| crystal | space group | method | bulk modulus [GPa] |
|---|---|---|---|
| tetragonal Hf1 Ir1 Ti1 | I4mm | r²SCAN | 181 |
| NiAs2O6 | P-31m | r2SCAN+U | 175 |
| KSb3O4Cl2 | Amm2 | r2SCAN+rVV10 | 54 |
| Zr2SbO2 | I4/mmm | r²SCAN | 153 |
| ZrTiPd | Amm2 | r²SCAN | 133 |
| triclinic Al1 Au4 Cu5 | P-1 | r²SCAN | 154 |
| tetragonal As4 Ca2 Co3 | P-4m2 | r2SCAN+rVV10 | 94 |
| kesterite CZTSe | I-4 | r2SCAN+rVV10 | 68 |
| monoclinic Ca1 Mo1 N3 | C2/m | r²SCAN | 113 |
| cubic Rh7 Si6 Zr4 | Im-3m | r²SCAN | 198 |
| tetragonal C1 N1 Zr4 | I41md | r²SCAN | 171 |
| monoclinic Ni4 O9 P2 | P21/c | r2SCAN+U | 142 |
| monoclinic As2 Ba1 Mn2 O9 | C2 | r2SCAN+U | 60 |
| tetragonal Ba3 Mo4 O16 Sr1 | P-4 | r2SCAN+U | 65 |
| rhombohedral MgGa2S4 (magnesium thiogallate) | R-3m | r2SCAN+rVV10 | 43 |
| tetragonal Ag1 As2 In3 Se2 | P-4m2 | r²SCAN | 53 |
| orthorhombic ZnTeO3 (zinc tellurite) | Pbca | r²SCAN | 57 |
| orthorhombic K1 Nb2 S4 | Imm2 | r²SCAN | 53 |
| YbFe6Ge6 | P6/mmm | r²SCAN | 127 |
| cubic Ga1 Ru2 Tc1 | Fm-3m | r²SCAN | 258 |
| monoclinic Cu1 In1 Mg4 | C2/c | r²SCAN | 45 |
| monoclinic Hf3 N2 Zr1 | Pm | r²SCAN | 194 |
| antiperovskite Sr3BiN | - | r2SCAN+rVV10 | 49 |
| hexagonal Ge1 Y1 Zn1 | P63/mmc | r²SCAN | 85 |